Computed values

reaction Ge(SiH3)3(g) + e⁻ → Ge(SiH3)2⁺(g) + SiH3(g) + 2e⁻ / CCSD(T)//ωB97X-D3(BJ) (remark: not checked against measurements) / thermochemical threshold E_th(0 K): 10.22 eV
gas-phase dissociative electron attachment e⁻ + SnMe2 → SnMe⁻ + CH3 / PBE0-D3(BJ)//ωB97X-D3(BJ) (remark: not checked against measurements) / thermochemical threshold E_th(0 K): 1.36 eV
the gas-phase dissociative ionization e⁻ + Si2H4 → Si2H3 + H⁺ + 2 e⁻, parent molecule: disilene / PBE0-D3(BJ)//ωB97X-D3(BJ) (remark: not checked against measurements) / thermochemical threshold E_th(0 K): 16.87 eV
gas-phase dissociative electron attachment e⁻ + MeCpH → C6H7⁻ (SMILES [CH2]C1=CC=CC1) + H, parent molecule: 1-methylcyclopentadiene / B2GP-PLYP-D3(BJ)//ωB97X-D3(BJ) (remark: not checked against measurements) / thermochemical threshold E_th(0 K): 2.87 eV
process e⁻ + OCH2CF3 → CF3⁻ + HCHO (DEA, gas phase), parent molecule: 2,2,2-trifluoroethoxyl radical / CCSD(T)//ωB97X-D3(BJ) (remark: not checked against measurements) / thermochemical threshold E_th(0 K): -0.99 eV
dissociative electron attachment to gas-phase SnCl2(AsH3) giving SnCl(AsH3)⁻ (a weakly bound complex of fragments) + Cl / r2SCAN-D4//ωB97X-D3(BJ) (remark: not checked against measurements) / thermochemical threshold E_th(0 K): 2.68 eV
the gas-phase dissociative electron attachment e⁻ + BMeI2 → BI2⁻ + CH3 / CCSD(T)//ωB97X-D3(BJ) (remark: not checked against measurements) / thermochemical threshold E_th(0 K): 2.34 eV
the gas-phase dissociative electron attachment e⁻ + Al(EtCp)Me → Al(EtCp) + CH3⁻ / PBE0-D3(BJ)//ωB97X-D3(BJ) (remark: not checked against measurements) / thermochemical threshold E_th(0 K): 1.21 eV
the gas-phase dissociative electron attachment e⁻ + AsHEt → AsH⁻ + C2H5 / CCSD(T)//ωB97X-D3(BJ) (remark: not checked against measurements) / thermochemical threshold E_th(0 K): 1.31 eV
process e⁻ + Ni(CO)3(OH2) → Ni(CO)3⁻ + H2O (DEA, gas phase) / B2GP-PLYP-D3(BJ)//ωB97X-D3(BJ) (remark: not checked against measurements; spin-contaminated) / thermochemical threshold E_th(0 K): -0.45 eV
gas-phase dissociative ionization e⁻ + 1-C4F8 → C2F5⁺ + C2F3 + 2 e⁻, parent molecule: octafluoro-1-butene / ωB97M-V//ωB97X-D3(BJ) / thermochemical threshold E_th(0 K): 13.77 eV
process PFBr(g) + e⁻ → PBr(g) + F⁺(g) + 2e⁻ / B2GP-PLYP-D3(BJ)//ωB97X-D3(BJ) (remark: not checked against measurements) / thermochemical threshold E_th(0 K): 22.08 eV
reaction Te(NCO)2(g) + e⁻ → Te(NCO)⁺(g) + NCO(g) + 2e⁻ / r2SCAN-D4//ωB97X-D3(BJ) (remark: not checked against measurements) / thermochemical threshold E_th(0 K): 11.02 eV
formation of the Si(SiCl3)Cl⁺/Cl⁻ ion pair in electron collisions with free Si(SiCl3)Cl2 molecules / B2GP-PLYP-D3(BJ)//ωB97X-D3(BJ) (remark: not checked against measurements) / thermochemical threshold E_th(0 K): 8.36 eV
the gas-phase ion-pair formation e⁻ + Ti(OEt)4 → Ti(OEt)3⁺ + OEt⁻ + e⁻ / PBE0-D3(BJ)//ωB97X-D3(BJ) (remark: not checked against measurements) / thermochemical threshold E_th(0 K): 8.82 eV
the gas-phase dissociative electron attachment e⁻ + Ta(NtBu)(NEtMe) → Ta(NtBu) + NEtMe⁻ / r2SCAN-D4//ωB97X-D3(BJ) (remark: not checked against measurements) / thermochemical threshold E_th(0 K): 3.24 eV